DFT results

| formula | space group | theory | magnetic moment [μB per atom] |
|---|---|---|---|
| LiTlMgTe$_2$ | P4$_2$/mmc | r2SCAN meta-GGA | 0.0 |
| CuBeSb | F$\bar{4}$3m | r2SCAN meta-GGA | 0.0 |